Simulation summary

formula  symmetry  case  method  remark  result
Gd/Ta co-substituted Pca2₁ HfO₂ (Gd on 6.25% of cation sites, Ta on 6.25% of cation sites)  -  σ = 0, one Hf₂₈Gd₂Ta₂O₆₄ SQS supercell, coherent polarization reversal with polar/spacer layer exchange  r2SCAN  the same calculation in r2SCAN+rVV10 missed its lab check; another path to the same state is lower; real films switch at far lower fields  forward-switching intrinsic Ec, from the steepest gradient of the energy–polarization path 14.0 MV/cm; intrinsic Ec from the steepest slope of the path (backward) 15.4 MV/cm
monoclinic ZrO₂ of space group P21/c doped with Sc at a 3.12% cation-site fraction and F at a 1.56% anion-site fraction  -  fully relaxed, single Zr₃₁ScO₆₃F SQS  r2SCAN+rVV10  -  monoclinic cell angle 99.2 deg; V per cation 35.05 Å3
H⁺ elimination from CF₃CHFCHF₂⁺ in vacuum to yield CHF₂CFCF₃  -  parent molecule: 1,1,1,2,3,3-hexafluoropropane  ωB97M-V//ωB97X-D3(BJ)  not checked against measurements  ΔE_diss(0 K) 6.00 eV
amorphous InGaZnO₄ with a low mass density of 5.53 g cm⁻³  -  In atom (bonded to 6 O at 2.08 to 2.45 Å), defect-free, melt-quenched sample 2  HSE06 on r2SCAN geometries  such values missed their lab check, which had only other elements; a learned potential made the glass  ¹¹⁵In C_Q 261 MHz
gas-phase reaction AlHEt2 → AlHEt + Et  -  -  a collision-limit estimate on r2SCAN-D4//PBE0-D3(BJ)  not checked against measurements  log₁₀ of the upper-bound high-pressure-limit rate coefficient in s⁻¹ at 200 °C -12.3; log₁₀ of the upper-bound high-pressure-limit rate coefficient in s⁻¹ at 300 °C -6.7; log₁₀ of the upper-bound high-pressure-limit rate coefficient in s⁻¹ at 400 °C -2.8
GaAs  -  substitutional phosphorus impurity at the gallium site, charge state +1, 1 unpaired electron, free-carrier scattering neglected, defect concentration 1 × 10²⁰ cm⁻³  r2SCAN + T-matrix and Boltzmann transport  this method missed its lab check on dopants that give free carriers; the defect's scattering is probably a little low; leaves out scattering by the defect's spin or reorientation  thermal conductivity (lattice part, 200 K) 22.8 W/(m K); thermal conductivity (lattice part, 400 K) 14.3 W/(m K); thermal conductivity (lattice part, 600 K) 10.5 W/(m K)
clean Mo(110)  -  reaction Mo(cht)(CO)3 → Mo(cht)(CO)2* + CO* (Mo(cht)(CO)3 = tricarbonyl(cycloheptatriene)molybdenum) at a full inhibitor layer of butanethiol (bound by BuSH → C4H9S* + ½ H2; 5.9 per nm²), less one molecule per cell,, in-plane cell area 1.54 nm², pressure of the gas 10 Pa  transition-state theory on r2SCAN+rVV10  not checked against measurements; a higher saddle may lie on the way; from a constrained structure, not a true saddle; other bonds change too; the inhibitors move aside, over an unknown barrier; the top may be a constrained point on the way into the layer; with estimated vibrations  Arrhenius activation energy for reaction from the adsorbed state (250 °C) 2.03 eV; log10(A / s⁻¹) for the reaction from the adsorbed state at 250 °C 10.3; log10 of the first-order rate constant for reaction of the adsorbed species, in s⁻¹, at 250 °C -9.3; decadic logarithm of the reaction probability per incident molecule at 250 °C -22.2
alpha-GeTe  -  substitutional rhenium impurity at the germanium site  DD-RSH-CAM  spin-orbit coupling matters here, and is left out; less sure for a partly filled d or f shell; a charge may not be stable; this method missed its lab check  trap level Et − Ev (2+/1+) 0.13 eV; trap depth Ec − Et (2+/1+) 0.41 eV; trap level Et − Ev (1+/0) 0.27 eV; trap depth Ec − Et (1+/0) 0.27 eV; trap level Et − Ev (0/1-) 0.46 eV; trap depth Ec − Et (0/1-) 0.08 eV
gaseous AlH3(PH3)⁻  -  doublet, in loosely held pieces, anion of: trihydrido(phosphine)aluminium  ωB97X-D3(BJ)  -  Hirshfeld charge on Al 0.10 e; Hirshfeld atomic spin population of aluminum 0.13
In/Ta co-substituted Pca2₁ Hf₀.₅Zr₀.₅O₂ (In on 6.25% of cation sites, Ta on 6.25% of cation sites)  -  fully relaxed, one Hf₁₄Zr₁₄In₂Ta₂O₆₄ special quasirandom structure (SQS), single-domain, x_1 along the long axis and x_3 along P, with P referenced to fluorite  r2SCAN  not checked against measurements  piezoelectric modulus d33 -1.8 pm/V; piezoelectric modulus d31 -5.4 pm/V; piezoelectric modulus d32 -1.8 pm/V; piezoelectric modulus d15 -4.1 pm/V; piezoelectric modulus d24 7.4 pm/V; effective piezoelectric coefficient d33,f of a clamped film along c -3.76 pm/V
Ni adatom on freestanding h-BN monolayer with a B vacancy, biaxially stretched by 2%  -  where the adatom comes to rest  r2SCAN+rVV10  this method missed its lab check  atom-to-midplane distance of the sheet 0.77 Å
Hf(OMe)4 adsorbed on α-cristobalite SiO2(101) with 2.4 OSiMe3 and 2.4 OH per nm²  -  molecularly adsorbed at 0.61 per nm²  HSE06-D3//r2SCAN+rVV10  not checked against measurements; one of several forms of this termination; counts from the monomer, though the vapour can be largely dimers  binding energy to the surface (negative if bound) -0.91 eV
rutile TiO2 with 1 Er for Ti and 1 F for O in 8 formula units  -  lowest arrangement found, stress-free, space group Cm, the ideal rutile cell's axes a ≤ b  LDA  the same calculation in r2SCAN+rVV10 missed its lab check; the cell is polar, so this may be a frozen ferroelectric's response; undoped rutile TiO2 comes out much too soft  polar soft-mode frequency ωSM along a 38 cm^-1; soft-mode frequency along the b axis 38 cm^-1; soft-mode wavenumber along c 123 cm^-1; fraction of the a-axis ionic permittivity due to the soft mode 0.49; soft-mode dielectric strength normalised to the sum over all polar phonons (E ∥ b) 0.49; soft-mode share of the c-axis lattice permittivity 0.12
clean Ru(0001)  -  tetrakis(ethylmethylamido)hafnium adsorbed on a full inhibitor layer of butylphosphonic acid (bound by BuPO3H2 → PC4H10O3* + ½ H2; 5.7 per nm²), 1.57 nm² supercell  transition-state theory on r2SCAN+rVV10  not checked against measurements; the reference layer relaxed to a lower form; with estimated vibrations  common logarithm of k_des in s⁻¹ for the molecularly adsorbed species leaving intact at 150 °C 12.4
Si  -  tantalum on a lattice site, 1 × 10^20 defects per cm^3, each with charge -1 and 2 unpaired electrons, no phonon scattering by free carriers  r2SCAN + T-matrix and Boltzmann transport  this method missed its lab check on dopants that give free carriers; leaves out scattering by the defect's spin or reorientation  average rate of phonon scattering by defects at 1 THz 1.4 ns⁻¹; average rate of phonon scattering by defects at 1.5 THz 18 ns⁻¹; average rate of phonon scattering by defects at 2 THz 640 ns⁻¹; average rate of phonon scattering by defects at 3 THz 82 ns⁻¹; average rate of phonon scattering by defects at 4 THz 190 ns⁻¹; average rate of phonon scattering by defects at 6 THz 130 ns⁻¹
alpha-Al₂O₃  #167  substitutional ruthenium impurity at the aluminum site, M_tot = 2 μ_B at q = +1, M_tot = 1 μ_B at q = 0  HISS  such values missed their lab check  FWHM at 0 K of the luminescence from electron capture by a centre of charge +1 0.75 eV; PL FWHM (0 K, hole capture, initial charge 0) 0.72 eV
Sn_Nb at the 180° (112̄0) DW in R3c-LiNbO₃  -  Y wall, q = -1, defect at rhombohedral fractional coordinates (0.5, 0.5, 0.5) of the non-polar parent, wall area per defect 82 Å²  LDA on r2SCAN+rVV10 geometries  not checked against measurements; uncorrected for its images' field, which can attract the wall  Eb to the domain wall (positive if attractive) 0.122 eV; absolute difference in defect energy between the two domains 0.003 eV
Pd₂B  #58  r2SCAN-relaxed structure, c < a < b  PBEsol + Boltzmann transport with a constant mean free path  not checked against measurements  transverse Lorentz-force magnetoresistance Δρ/ρ (mean over three axes, B × MFP = 100 T nm) 0.43 %; transverse Lorentz-force magnetoresistance Δρ/ρ (mean over three axes, B × MFP = 1000 T nm) 15 %; longitudinal orbital MR (three-axis average, field × mean free path = 100 T nm) 0.14 %; longitudinal orbital MR (three-axis average, field × mean free path = 1000 T nm) 6.3 %
non-crystalline In–Ga–Zn oxide with [In]:[Ga]:[Zn] = 1:4:1  -  Ga atom (neighbours O at 1.81, 1.81 and 1.90 Å; H at 1.59 Å; nearest metal Zn at 3.11 Å; 1.59 Å from the defect) at an O vacancy holding one H (charge +1; as H on metal; the missing O was bonded to 3 Ga; nearest metals Ga at 1.8 Å, Ga at 2.0 Å, Ga at 2.1 Å, Ga at 2.8 Å and Ga at 3.4 Å)  HSE06 on r2SCAN geometries  such values missed their lab check; a learned potential made the glass  ⁷¹Ga quadrupole coupling constant (C_Q) 20.3 MHz; quadrupolar asymmetry 0.33
bare NiAl(110)  -  surface Al atom (bonded to 6 Ni and 2 Al, and to Cl of the adsorbate; 0.2 Å above the adsorbate-free surface's top heavy atom; one of 2 alike) beside intact adsorbed AlCl3, coverage 1.08 per nm²  RPBE ΔSCF on r2SCAN+rVV10 geometries  its lab check passed, but had no case like this  ΔBE(Al 2p3/2) vs. the substrate peak 0.44 eV
hexagonal La2O3  P-3m1  C on La's site, in its lowest form at each charge  DD-r2SCAN  not checked against measurements  minimum eigenvalue of the elastic dipole tensor P(q = +1), electron chemical potential at the VBM (positive for a defect that expands the host) -6.0 eV; middle eigenvalue of the elastic dipole tensor, charge state +1, EF at the valence band maximum (positive for lattice expansion) -6.0 eV; largest eigenvalue of the defect force-dipole tensor at charge +1, with the Fermi level at the valence band edge (positive when the defect expands the lattice) 6.9 eV
non-crystalline In–Ga–Zn oxide with [In]:[Ga]:[Zn] = 2:2:1  -  In atom (bonded to 5 O; 3.14 Å from the defect) at interstitial H (charge -1; as H on metal; nearest metals In at 1.8 Å, In at 2.0 Å, Ga at 2.8 Å, In at 3.1 Å and Zn at 3.2 Å)  r2SCAN  not checked against measurements; a learned potential made the glass; usually not the lowest form at this charge; without the cell's charged background, about 0.2 eV higher per unit of positive charge; with the core hole its sign may differ  initial-state ΔBE(In 1s) vs. the In mean in the defect-free film 0.18 eV; In 1s BE shift (initial state only, same atom, defective minus pristine) 0.12 eV
θ-CuAl₂  #140  monocrystalline with (111) top facet, current flow along [101̄], zero surface specularity  r2SCAN + a Boltzmann size-effect model  not checked against measurements; its bulk resistivity comes from a calculation that missed its lab check  film resistivity ρ at t = 5 nm, T = 295 K 12.7 μΩ cm; film resistivity ρ at t = 10 nm, T = 295 K 9.12 μΩ cm; film resistivity ρ at t = 20 nm, T = 295 K 7.21 μΩ cm
intermediate formed when MoOCl₄ undergoes gas-phase ligand exchange with AlH(CH₃)₂ to yield MoH(O)Cl₃ and Al(CH₃)₂Cl  -  singlet spin state, old bonds retained alongside the new  ωB97X-V  -  r(Al–Cl) for the bond made in the reaction 2.22 Å; Al-Cl Mayer bond order (bond formed by the reaction) 0.74
the reaction CH3CH2CH3* → CH3CH2CH2* + H* on Co(0001)  -  -  RPBE//rev-vdW-DF2  not checked against measurements  energy of reaction with all species adsorbed separately 0.56 eV
Ni₂In₃  #164  -  r2SCAN  not checked against measurements  ballistic conductance per unit area across the (0001) plane 0.429 ×10¹⁵ S/m²; ballistic conductance per unit area across the (101̄0) plane 0.551 ×10¹⁵ S/m²; ballistic conductance per unit area across the (112̄0) plane 0.539 ×10¹⁵ S/m²; ballistic conductance per unit area across the (101̄1) plane 0.524 ×10¹⁵ S/m²; orientation-averaged ballistic conductance per unit area 0.514 ×10¹⁵ S/m²
reaction GaHF₂(g) + e⁻ → GaF₂⁺(g) + H(g) + 2e⁻  -  -  PBE0-D3(BJ)//ωB97X-D3(BJ)  not checked against measurements  thermochemical threshold Eth(0 K) 12.55 eV
oxygen vacancy near the a-Al₂O₃/a-InGaZn₄O₇ interface  -  at a depth of 3.9 Å in amorphous Al₂O₃ from interface 2, 4-fold coordinated by Al  HISS  one site in one model; one charge is only metastable; a nearby site is lower; a lower state of another sort isn't counted; a lower structure may be missing; the same calculation in HSE06 missed its lab check  (+2/+1) charge transition level above the VBM of amorphous InGaZn₄O₇ 4.90 eV; (+2/0) charge transition level above the VBM of amorphous InGaZn₄O₇ 4.58 eV
non-crystalline In–Ga–Zn oxide with [In]:[Ga]:[Zn] = 3:1:1  -  In atom (bonded to 6 O at 2.06 to 2.37 Å), defect-free, melt-quenched sample 2  HSE06 on r2SCAN geometries  such values missed their lab check, which had only other elements; a learned potential made the glass  ¹¹⁵In C_Q -320 MHz
wurtzite-type CoO(0001) surface with a bridging OH coverage of 5.7 nm⁻² (model of the native oxide of Co)  -  reaction [C6H5N]H* + MoCl5 → [C6H5N]MoCl4* + HCl at a full inhibitor layer of aniline (bound by aniline + OH* → C6H6N* + H2O; 3.6 per nm²), 1.40 nm² supercell  rev-vdW-DF2//r2SCAN+rVV10  not checked against measurements; from a constrained structure, not a true saddle; its electronic state is in doubt; the adsorbed precursor is ionized, so this holds only at about one per cell; this method nearly closes the oxide's gap  reaction barrier from the adsorbed state 0.69 eV
rearranged form of bare monoclinic HfO2(001), after replacing 8.5 O per nm² by S  -  1.05 nm² surface cell  r2SCAN+rVV10  a rebuilt layer, which a real surface needn't reach  mean Bader charge of added S bonded to 2 Hf -1.06 e; mean length of the S-Hf bonds formed by added S with Hf coordination number 2 2.413 Å
the gas-phase reaction NbCl5(PH3) → NbCl5 + PH3  -  -  a collision-limit estimate on PBE0-D3(BJ)  not checked against measurements  log₁₀ of the upper-bound high-pressure-limit rate coefficient in s⁻¹ at 200 °C 10.9; log₁₀ of the upper-bound high-pressure-limit rate coefficient in s⁻¹ at 300 °C 12.1; log₁₀ of the upper-bound high-pressure-limit rate coefficient in s⁻¹ at 400 °C 12.9